DFT results

ErNiGe2 in Immm by r²SCAN => energy of formation -0.73 eV/atom